crystal	case	method	remark	result
SiBr_ad → Br_ad + Si_ad on the Si termination of C54-TiSi2(111)	-	harmonic transition-state theory on r²SCAN+rVV10//rev-vdW-DF2	the same calculation in rev-vdW-DF2 missed its lab check on barriers	log10 of the forward rate constant in s⁻¹ (200 °C) 9.0; log10 of the forward rate constant in s⁻¹ (300 °C) 9.7; log10 of the forward rate constant in s⁻¹ (400 °C) 10.1
dissociation of adsorbed CH3CH2CH3 into adsorbed CH3CH2CH2 and H on Ir(211)	-	harmonic transition-state theory on optB88-vdW//rev-vdW-DF2	the same calculation in rev-vdW-DF2 missed its lab check on barriers	log10 of the forward rate constant in s⁻¹ (200 °C) 9.1; log10 of the forward rate constant in s⁻¹ (300 °C) 9.7; log10 of the forward rate constant in s⁻¹ (400 °C) 10.1; log10 of the backward rate constant in s⁻¹ (300 °C, per site at unit coverages) 4.0; log10 of the reaction probability per collision from the gas (300 °C) -0.8
the reaction Mo(C6H6)2* + O* → Mo(C6H6)* + cyclo[CH(O)CHCHCHCHCH]* on Mo(110)	-	harmonic transition-state theory on rev-vdW-DF2	this method missed its lab check on barriers; the path may rise further; only an estimate, as no saddle converged	log10 of the forward rate constant in s⁻¹ (200 °C, per site at unit coverages) -1.0; log10 of the forward rate constant in s⁻¹ (300 °C, per site at unit coverages) 1.2; log10 of the forward rate constant in s⁻¹ (400 °C, per site at unit coverages) 2.8; log10 of the backward rate constant in s⁻¹ (300 °C, per site at unit coverages) -11.0
reaction Ru(acac)2(CO)2* → Ru(acac)(CO)2* + acac* on Ru(0001) precovered with 1.9 acac per nm²	1.59 nm² cell, acac: acetylacetonate	harmonic transition-state theory on r²SCAN+rVV10//rev-vdW-DF2	the same calculation in rev-vdW-DF2 missed its lab check on clean surfaces' barriers; a lower path may have been missed; DFT didn't follow the whole path; may be too fast, as any rise to the separated fragments isn't counted	log10 of the forward rate constant in s⁻¹ (200 °C) 2.7; log10 of the forward rate constant in s⁻¹ (300 °C) 4.7; log10 of the forward rate constant in s⁻¹ (400 °C) 6.1
Rh(CH2CHCH2)3(ads) → Rh(CH2CHCH2)2(ads) + CH2CHCH2(ads) on H-covered Rh(111), initial H coverage 5.1 atoms nm⁻²	slab cell with a surface area of 1.57 nm²	harmonic transition-state theory on r²SCAN+rVV10//rev-vdW-DF2	the same calculation in rev-vdW-DF2 missed its lab check on clean surfaces' barriers; only an estimate, as no saddle converged; the slab's lower magnetic state isn't used; may be too fast, as any rise to the separated fragments isn't counted	log10 of the forward rate constant in s⁻¹ (200 °C) 9.2; log10 of the forward rate constant in s⁻¹ (300 °C) 9.9; log10 of the forward rate constant in s⁻¹ (400 °C) 10.4
reaction Al(CH3CH(CH2)CH3)2(dmap)* → Al(CH3CH(CH2)CH3)2* + dmap* on Al/Ni-terminated NiAl(110)	dmap: 1-dimethylamino-2-propoxide	harmonic transition-state theory on RPBE//rev-vdW-DF2	only an estimate, as no saddle converged; the reactant is unbound in this method, so this means little	log10 of the forward rate constant in s⁻¹ (200 °C) 5.2; log10 of the forward rate constant in s⁻¹ (300 °C) 6.6; log10 of the forward rate constant in s⁻¹ (400 °C) 7.6
dissociation of adsorbed SiHF into adsorbed SiH and F on the Ni/Si-terminated NiSi(111) surface	-	harmonic transition-state theory on rev-vdW-DF2	this method missed its lab check on barriers; the surface itself rearranges	log10 of the forward rate constant in s⁻¹ (200 °C) 8.5; log10 of the forward rate constant in s⁻¹ (300 °C) 9.1; log10 of the forward rate constant in s⁻¹ (400 °C) 9.6; log10 of the backward rate constant in s⁻¹ (300 °C, per site at unit coverages) 1.6
reaction HI* → H* + I* on Mo/N-terminated β-Mo2N(001)	-	harmonic transition-state theory on rev-vdW-DF2	this method missed its lab check on barriers	log10 of the forward rate constant in s⁻¹ (200 °C) 11.8; log10 of the forward rate constant in s⁻¹ (300 °C) 12.0; log10 of the forward rate constant in s⁻¹ (400 °C) 12.1; log10 of the backward rate constant in s⁻¹ (300 °C, per site at unit coverages) -8.4; log10 of the reaction probability per collision from the gas (300 °C) 0.0
HI_ads → H_ads + I_ads on RhAl(110), Al/Rh-terminated	-	harmonic transition-state theory on r²SCAN+rVV10//rev-vdW-DF2	the same calculation in rev-vdW-DF2 missed its lab check on barriers; the saddle is mainly another motion than the bond's breaking	log10 of the forward rate constant in s⁻¹ (200 °C) 12.2; log10 of the forward rate constant in s⁻¹ (300 °C) 12.2; log10 of the forward rate constant in s⁻¹ (400 °C) 12.2; log10 of the backward rate constant in s⁻¹ (300 °C, per site at unit coverages) -5.0; log10 of the reaction probability per collision from the gas (300 °C) 0.0
dissociation of adsorbed SiCHCH2 into CH2CH* and Si* on Al-terminated θ-CuAl2(001)	-	harmonic transition-state theory on rev-vdW-DF2	this method missed its lab check on barriers; the surface itself rearranges	log10 of the forward rate constant in s⁻¹ (200 °C) 7.4; log10 of the forward rate constant in s⁻¹ (300 °C) 8.4; log10 of the forward rate constant in s⁻¹ (400 °C) 9.2; log10 of the backward rate constant in s⁻¹ (300 °C, per site at unit coverages) 0.8
dissociation of adsorbed MoO into adsorbed Mo and O on Si-terminated hexagonal MoSi2(10-11)	-	harmonic transition-state theory on r²SCAN+rVV10//rev-vdW-DF2	the same calculation in rev-vdW-DF2 missed its lab check on barriers; the saddle has no imaginary mode on a rigid slab; the barrier may be far too high, as the path may not begin at the reactant's lowest pose	log10 of the forward rate constant in s⁻¹ (200 °C) 2.6; log10 of the forward rate constant in s⁻¹ (300 °C) 4.3; log10 of the forward rate constant in s⁻¹ (400 °C) 5.6; log10 of the backward rate constant in s⁻¹ (300 °C, per site at unit coverages) 8.2
reaction H2* + Cl* → HCl* + H* on Si-terminated ZrSi2(021) (axes c < a < b)	-	harmonic transition-state theory on rev-vdW-DF2	this method missed its lab check on barriers	log10 of the forward rate constant in s⁻¹ (200 °C, per site at unit coverages) -0.4; log10 of the forward rate constant in s⁻¹ (300 °C, per site at unit coverages) 2.0; log10 of the forward rate constant in s⁻¹ (400 °C, per site at unit coverages) 3.7; log10 of the backward rate constant in s⁻¹ (300 °C, per site at unit coverages) 10.2
dissociation of adsorbed Ti(C2H5)(CH3)Cl2 into adsorbed Ti(CH3)Cl2 and C2H5 on the Al-terminated Al3Ti(110) surface	-	harmonic transition-state theory on optB88-vdW//rev-vdW-DF2	the same calculation in rev-vdW-DF2 missed its lab check on barriers	log10 of the forward rate constant in s⁻¹ (200 °C) 7.9; log10 of the forward rate constant in s⁻¹ (300 °C) 9.0; log10 of the forward rate constant in s⁻¹ (400 °C) 9.8; log10 of the backward rate constant in s⁻¹ (300 °C, per site at unit coverages) 9.7
Nb(N(CH3)2)3 → Nb(N(CH3)2)2 + N(CH3)2 (all species adsorbed, NbSi2(10-12), Si termination)	-	harmonic transition-state theory on optB88-vdW//rev-vdW-DF2	the same calculation in rev-vdW-DF2 missed its lab check on barriers; the surface itself rearranges; the barrier may be too low, as DFT didn't follow the whole path	log10 of the forward rate constant in s⁻¹ (200 °C) 2.9; log10 of the forward rate constant in s⁻¹ (300 °C) 4.7; log10 of the forward rate constant in s⁻¹ (400 °C) 6.0; log10 of the backward rate constant in s⁻¹ (300 °C, per site at unit coverages) 2.2
reaction cyclo[CH2CH2CHCHCH]* → CpH* + H* on Si-terminated TiSi(210) (axes b < c < a)	-	harmonic transition-state theory on optB88-vdW//rev-vdW-DF2	the same calculation in rev-vdW-DF2 missed its lab check on barriers	log10 of the forward rate constant in s⁻¹ (200 °C) 6.2; log10 of the forward rate constant in s⁻¹ (300 °C) 7.4; log10 of the forward rate constant in s⁻¹ (400 °C) 8.1; log10 of the backward rate constant in s⁻¹ (300 °C, per site at unit coverages) 8.7
the reaction SiCl3CH2CHCH2* → SiCl2CH2CHCH2* + Cl* on Si-terminated CoSi2(111)	-	harmonic transition-state theory on RPBE//rev-vdW-DF2	the reactant is unbound in this method, so this means little	log10 of the forward rate constant in s⁻¹ (200 °C) -0.4; log10 of the forward rate constant in s⁻¹ (300 °C) 1.8; log10 of the forward rate constant in s⁻¹ (400 °C) 3.4